First-principles data

1. gas-phase silylation reaction HfCl4 + SiH4 → Hf(SiH3)Cl3 + HCl: transition-state theory with Eckart tunneling on ωB97M-V//ωB97X-D3(BJ) (remark: not checked against measurements) log10 of the per-collision reaction probability at 100 °C in the high-pressure limit -31.9, log10 of the per-collision reaction probability at 200 °C in the high-pressure limit -25.7, log10 of the per-collision reaction probability at 300 °C in the high-pressure limit -21.7, log10 of the per-collision reaction probability at 400 °C in the high-pressure limit -18.8
2. gas-phase silylation reaction MoO2F2 + SiHCl3 → MoO2(SiCl3)F + HF: transition-state theory with Eckart tunneling on ωB97M-V//ωB97X-D3(BJ) (remark: not checked against measurements) log10 of the per-collision reaction probability at 100 °C in the high-pressure limit -31.1, log10 of the per-collision reaction probability at 200 °C in the high-pressure limit -25.6, log10 of the per-collision reaction probability at 300 °C in the high-pressure limit -22.1, log10 of the per-collision reaction probability at 400 °C in the high-pressure limit -19.5
3. gas-phase reaction MoOF4 + SiH3OH → Mo(OSiH3)(OH)F4, second reactant: a molecular model of a lone silanol, in its smallest model; surface modeled: silica: transition-state theory with Eckart tunneling on ωB97M-V//ωB97X-D3(BJ) (ωB97X-V for some structures) (remark: not checked against measurements) log10 of the per-collision reaction probability at 100 °C in the high-pressure limit -18.1, log10 of the per-collision reaction probability at 200 °C in the high-pressure limit -15.5, log10 of the per-collision reaction probability at 300 °C in the high-pressure limit -13.8, log10 of the per-collision reaction probability at 400 °C in the high-pressure limit -12.6
4. gas-phase oxidative addition of SiH4 to Rh(Me-amd)(CO)2 to give RhH(Me-amd)(SiH3)(CO)2, Me-amd: N,N'-dimethylacetamidinate: transition-state theory with Eckart tunneling on ωB97M-V//ωB97X-D3(BJ) (remark: this method missed its lab check on rates; may be far slower at low pressure) log10 of the per-collision reaction probability at 100 °C in the high-pressure limit -10.8, log10 of the per-collision reaction probability at 200 °C in the high-pressure limit -9.5, log10 of the per-collision reaction probability at 300 °C in the high-pressure limit -8.6, log10 of the per-collision reaction probability at 400 °C in the high-pressure limit -8.0
5. gas-phase reaction MoO2Br2 + SiH(OSiH3)3 → MoO2(Si(OSiH3)3)Br + HBr, second reactant: a molecular model of a hydride; surface modeled: silica: transition-state theory with Eckart tunneling on ωB97M-V//ωB97X-D3(BJ) (remark: not checked against measurements; another of the model's groups binds in the highest saddle, which may lie too low) log10 of the per-collision reaction probability at 100 °C in the high-pressure limit -29.0, log10 of the per-collision reaction probability at 200 °C in the high-pressure limit -24.3, log10 of the per-collision reaction probability at 300 °C in the high-pressure limit -21.2, log10 of the per-collision reaction probability at 400 °C in the high-pressure limit -19.0
6. bare Mo(110), reaction MoCl5 → MoCl4* + Cl* at a full inhibitor layer of N,N-dimethylaniline (bound by PhNMe2 → C8H10N* + ½ H2; 2.0 per nm²), less one molecule per cell,, 1.54 nm² cell, gas at 10 Pa: transition-state theory on rev-vdW-DF2//r²SCAN+rVV10 (remark: not checked against measurements; an upper limit; with estimated vibrations) log10 of the reactive sticking coefficient at 400 °C 0.0
7. amorphous SiO2 with 4.1 OH per nm², reaction [C4H9O3P]H* + Hf(NMe2)4 → [C4H9O3P]Hf(NMe2)3* + HNMe2 (Hf(NMe2)4 = tetrakis(dimethylamido)hafnium) at a full inhibitor layer of butylphosphonic acid (bound by BuPO3H2 + OH* → PC4H10O3* + H2O; 3.4 per nm²), less one molecule per cell,, 1.45 nm² cell, gas at 10 Pa: transition-state theory on optB88-vdW//r²SCAN+rVV10 (remark: not checked against measurements; an upper limit; one patch of a glass that a learned potential made; the slab has a lower form; with estimated vibrations) log10 of the reactive sticking coefficient at 250 °C 0.0
8. gas-phase ligand exchange Ru(C2H5)Cp(CO)2 + AlH(CH3)2 → RuHCp(CO)2 + Al(C2H5)(CH3)2: transition-state theory with Eckart tunneling on ωB97M-V//ωB97X-D3(BJ) (remark: not checked against measurements) log10 of the per-collision reaction probability at 100 °C in the high-pressure limit -22.0, log10 of the per-collision reaction probability at 200 °C in the high-pressure limit -18.7, log10 of the per-collision reaction probability at 300 °C in the high-pressure limit -16.5, log10 of the per-collision reaction probability at 400 °C in the high-pressure limit -15.0
9. gas-phase silylation reaction ZrCl4 + Si2H6 → Zr(SiH3)Cl3 + SiH3Cl: transition-state theory with Eckart tunneling on ωB97M-V//ωB97X-D3(BJ) (remark: not checked against measurements) log10 of the per-collision reaction probability at 100 °C in the high-pressure limit -25.9, log10 of the per-collision reaction probability at 200 °C in the high-pressure limit -21.5, log10 of the per-collision reaction probability at 300 °C in the high-pressure limit -18.6, log10 of the per-collision reaction probability at 400 °C in the high-pressure limit -16.5
10. pristine W(110), reaction [C2H5O]* + MoCl5 → Cl* + [C2H5O]MoCl4 at a full inhibitor layer of ethanol (bound by EtOH → C2H5O* + ½ H2; 6.7 per nm²), lateral cell area 1.48 nm², under 10 Pa of gas: transition-state theory on optB88-vdW//r²SCAN+rVV10 (remark: not checked against measurements; a lower path may exist; each molecule is taken to wait as the bound ion; from a constrained structure, not a true saddle; with estimated vibrations) log10 of the reactive sticking coefficient at 400 °C -5.4
11. pristine Ru(0001), reaction C2H5S* + H2O → EtSH + OH* at a full inhibitor layer of ethanethiol (bound by EtSH → C2H5S* + ½ H2; 6.3 per nm²), lateral cell area 1.57 nm², under 10 Pa of gas: transition-state theory on optB88-vdW//r²SCAN+rVV10 (remark: r2SCAN+rVV10 missed its lab check on layers' densities and losses; no saddle was found) log10 of the reactive sticking coefficient at 250 °C -10.9
12. bare TiN(100), reaction [C4H9S]* + Ru(EtCp)(dmpd) → dmpd* + [C4H9S]Ru(EtCp) (Ru(EtCp)(dmpd) = (2,4-dimethylpentadienyl)(ethylcyclopentadienyl)ruthenium) at a full inhibitor layer of butanethiol (bound by BuSH → C4H9S* + ½ H2; 5.6 per nm²), less one molecule per cell,, 1.78 nm² cell, gas at 10 Pa: transition-state theory on optB88-vdW//r²SCAN+rVV10 (remark: not checked against measurements; from a constrained structure, not a true saddle; the reference layer relaxed to a lower form; with estimated vibrations) log10 of the reactive sticking coefficient at 250 °C -55.0